First-principles data

| Crystal | Space group | System | Functional | Remark | Result |
|---|---|---|---|---|---|
| Zr3O | - | slab model of the (10-10) surface, roughly 8 angstroms thick | GGA-PBEsol | - | workfunction 3.16 eV |
| Sn2PdZr6 | No. 157 | point defect In(Sn), 1/6 substitution | GGA-PBEsol | - | density of states within about 0.4 eV of the Fermi energy 1.003 states/eV per atom |
| Ti2TaZn | P4/mmm | (110) surface, 9.1 Å film | GGA-PBEsol | doubtful: the cells may differ in a second way, such as a distortion that only some of them made, so their differences needn't come from the stated change | density of states within about 0.2 eV of the Fermi energy 1.377 states/eV per atom |
| In2Pt4HfSc | No. 187 | - | r2SCAN meta-GGA | - | a-axis length 4.471 Å; c-axis lattice parameter 8.591 Å |
| Al2ScAg3O6 | No. 12 | - | PBEsol+D3(BJ) | doubtful | hole effective mass m_h* harmonically averaged over directions 2.489 mₑ |
| SnBiAs3S7 | Cm | - | DFT-LDA | doubtful: it includes the strain energy of another functional's geometry | SnBi4S7–SnAs4S7 mixing energy (Cm endmembers as reference) -9.448 meV atom⁻¹ |
| Zn3MgBa2Si4 | No. 115 | point defect K(Ba), 1/8 substitution | r2SCAN meta-GGA | - | substitution energy 1.83 eV |
| VTaSi2P2 | No. 99 | - | r²SCAN+SOC | - | computed energy gap 0.00 eV |
| Mo4VTi7Zr4 | No. 139 | dopant pair: middle | vdW-DF3-opt1 | - | density of states within about 0.4 eV of the Fermi energy 1.412 states/eV per atom |
| Al3NP2 | P-4m2 | Te substituting for P (site 3 of 3), 1 in 16 | PBEsol+D3 | doubtful | total spin moment m_s of the cell 0.067 μ_B; maximum local spin moment 0.003 μ_B |
| Ba3ZrCr2O9 | P-3m1 | neutral H interstitial, 30-atom cell, from the pure elements | SOGGA | doubtful: it includes the strain energy of another functional's geometry | formation energy E_f 2.49 eV |
| β-AuTi3 | - | point defect Cd(Au), 1/16 substitution | r2SCAN meta-GGA | - | a-axis length 5.090 Å; ⟨d_NN⟩ (dopant site, 12-fold coordination) 2.886 Å; per-atom volume change ΔV/V_0 0.407 % |